First-principles data

Compound & Case & Method & Remark & Result \\
\hline
Se vacancy with added 2 F near the interface of amorphous HfO2 on monolayer WSe2 & d = 1.6 Å from interface 1 into ML WSe$_2$ & TASK & one site in one model; one charge is only metastable; the same calculation in HSE06 missed its lab check & -1/-2 transition energy above the valence-band top of single-layer WSe$_2$ 1.76 eV; -2/-3 transition energy above the valence-band top of single-layer WSe$_2$ 1.85 eV; -3/-4 transition energy above the valence-band top of single-layer WSe$_2$ 2.00 eV \\
singly coordinated O bonded to one Al near the a-Al$_2$O$_3$/monolayer WSe$_2$ interface & depth in a-Al$_2$O$_3$ = 1.2 Å, relative to interface 2 & TASK & one site in one model; one charge is only metastable; the defect moves or rebonds away from this site; not converged with the cell's size; the same calculation in HSE06 missed its lab check & +1/-1 transition energy above the valence-band top of single-layer WSe$_2$ -1.76 eV \\